DFT results

Formula, Space group, Method, Remark, Pugh's ratio B/G, Longitudinal wave velocity [km s⁻¹], Transverse sound velocity [km s⁻¹], Average sound velocity [km s⁻¹], Debye temperature TD [K], "κL,min [W/m·K]"
TiV₂Cr, "Immm, No. 71", DFT-r2SCAN, "metallic, and in good metals electrons carry most of the heat", 1.93, 5.46, 3.02, 3.37, 415, 1.1
AgScP₂Se₆, "P3̄1c, No. 163", r²SCAN+rVV10, -, 1.82, 3.23, 1.82, 2.02, 208, 0.46
antifluorite dipotassium selenide, -, r²SCAN+rVV10, -, 2.15, 3.58, 1.91, 2.14, 191, 0.37
ScMgRhCu, "F4̄3m, No. 216", DFT-r2SCAN, "metallic, and in good metals electrons carry most of the heat", 3.26, 5.02, 2.34, 2.64, 312, 0.85
ordered SrSn₀.₅Si₀.₅, "Amm2, No. 38", DFT-r2SCAN, "metallic, and in good metals electrons carry most of the heat", 1.45, 4.29, 2.57, 2.85, 269, 0.53
Cr₃Pd₁₂Zn, "P4/mmm, No. 123", DFT-r2SCAN, "metallic, and in good metals electrons carry most of the heat", 3.07, 4.79, 2.28, 2.57, 312, 0.87
EuPb, P4/mmm, DFT-r2SCAN, "metallic, and in good metals electrons carry most of the heat", 1.61, 2.73, 1.59, 1.76, 167, 0.33
SrAl2As2, P2/m, DFT-r2SCAN, -, 1.44, 5.33, 3.20, 3.54, 362, 0.77
Pd8ZnAs2, Cm, DFT-r2SCAN, "metallic, and in good metals electrons carry most of the heat", 6.16, 4.28, 1.56, 1.77, 213, 0.67
Er₅NiPb₃, "P6₃/mcm, No. 193", DFT-r2SCAN, "metallic, and in good metals electrons carry most of the heat", 1.75, 3.29, 1.87, 2.08, 209, 0.45
Hf₄CS₅, "C2/m, No. 12", DFT-r2SCAN, "metallic, and in good metals electrons carry most of the heat", 1.38, 4.68, 2.84, 3.14, 352, 0.82
YRhPdAu, "Pmmm, No. 47", DFT-r2SCAN, "metallic, and in good metals electrons carry most of the heat", 2.39, 4.40, 2.28, 2.55, 293, 0.74
Ta₃W, "R3̄m, No. 166", DFT-r2SCAN, "metallic, and in good metals electrons carry most of the heat", 3.25, 4.31, 2.01, 2.27, 261, 0.69
ScNiAs, "Pnma, No. 62", DFT-r2SCAN, "metallic, and in good metals electrons carry most of the heat", 1.82, 6.06, 3.41, 3.80, 457, 1.2
Nb₂Ni₂Ir, "P4/mbm, No. 127", DFT-r2SCAN, "metallic, and in good metals electrons carry most of the heat", 2.15, 5.92, 3.17, 3.54, 437, 1.2
delafossite-type copper tantalum nitride, -, DFT-r2SCAN, -, 3.28, 5.81, 2.71, 3.05, 393, 1.2
Fr₂NbOCl₅, "I4mm, No. 107", r²SCAN+rVV10, -, 2.04, 2.35, 1.28, 1.43, 137, 0.28
BIT, "Cc, No. 9", DFT-r2SCAN, -, 1.71, 4.30, 2.47, 2.74, 349, 0.94
Ba7Hf(BO3)6, R-3, DFT-r2SCAN, -, 1.96, 4.42, 2.44, 2.72, 328, 0.85
VFeRhPt, "Pmmm, No. 47", DFT-r2SCAN, "metallic, and in good metals electrons carry most of the heat", 1.74, 5.58, 3.18, 3.53, 440, 1.2
C₈H₁₆N₂O₂, "P2₁/c, No. 14", r²SCAN+rVV10, -, 1.90, 4.17, 2.32, 2.58, 377, 1.2
potassium rhodizonate (KC₃O₃), -, DFT-r2SCAN, -, 2.59, 3.95, 1.99, 2.23, 274, 0.75
Y₄CoPt₃, "Pmm2, No. 25", DFT-r2SCAN, "metallic, and in good metals electrons carry most of the heat", 3.41, 3.73, 1.71, 1.93, 205, 0.51
PtInF₆, "P1̄, No. 2", DFT-r2SCAN, -, 1.72, 3.05, 1.74, 1.94, 240, 0.63